Cl8 Li1 Np1 Sn2 (P-1, No. 2) was studied in r2SCAN+rVV10, where its electron effective mass m_e* at 11° to [110] equals 25 mₑ.
B12 Cl1 Cs3 H12 (R-3m, No. 166) was studied in r2SCAN, where its in-plane electron effective mass m*_ab equals 0.42 mₑ and its electron effective mass along the c axis equals 0.49 mₑ.